DFT results

According to PBEsol, the band of the torsion of OH bonded to Si (2 modes per cell) at the reacting site before the step O-HfCl3* + glycol → O-HfCl2(OCH2CH2OH)* + HCl (earlier: HfCl4 binds at O-H and loses Cl as HCl) on α-cristobalite SiO2(101) surface with 4.9 single silanol groups per nm² (1.6 nm² cell) (remark: not checked against measurements; less sure, as it couples to atoms that were held; rough, from few k-points) has an integrated IR absorption intensity per cell, summed over both in-plane polarisations of 210 km/mol.

At the rev-vdW-DF2 level, the band of the bend of NH bonded to two Si (one mode per cell) at the reacting site after the step N-HfCl(NH2)2* + NH3 → N-Hf(NH2)3* + HCl (earlier: HfCl4 binds at N-H and loses Cl as HCl, then NH3 replaces the grafted group's Cl with NH2, releasing HCl (twice)) on β-Si3N4(0001) with 6.0 NH2 and 6.0 NH per nm² (1.5 nm² cell) (remark: not checked against measurements; the product may have lower forms) shows an out-of-plane IR intensity per cell of 0.5 km/mol.

At the rev-vdW-DF2 level, the band of the antisymmetric deformation of CH3 bonded to C (4 modes per cell) at the reacting site before the step O-AlMe(OiPr)* + H2O → O-Al(OH)(OiPr)* + CH4 (earlier: AlMe2(OiPr) monomer binds at O-H and loses Me as CH4) on amorphous InGaZnO4 with 6.9 OH per nm² (1.2 nm² cell) (remark: not checked against measurements; one small patch, and a learned potential made the glass) shows an out-of-plane IR intensity per cell of 5.6 km/mol.

According to PBEsol, the band of the antisymmetric Ru-C stretch of CH bonded to two C and Ru (one mode per cell) at the reacting site after the step O-H* + RuCp2 → O-Ru(C5H5)* + CpH on hydroxylated m-HfO2(-111) with 2.3 terminal and 2.3 bridging OH groups per nm² (1.3 nm² cell) (remark: not checked against measurements; the product may have lower forms; less sure, as it couples to atoms that were held; rough, from few k-points) has an integrated IR absorption intensity per cell, summed over both in-plane polarisations of 81 km/mol.

At the r2SCAN+rVV10 level, the band of the umbrella of CH3 bonded to Si (one mode per cell) at the reacting site after the step SiH3CH3(g) → SiH3* + CH3* (at two bonded surface atoms (bare Si and bare Si)) on otherwise H-covered Si(110) (1.3 nm² cell) (remark: not checked against measurements; the product may have lower forms) shows an out-of-plane IR intensity per cell of 5.1 km/mol.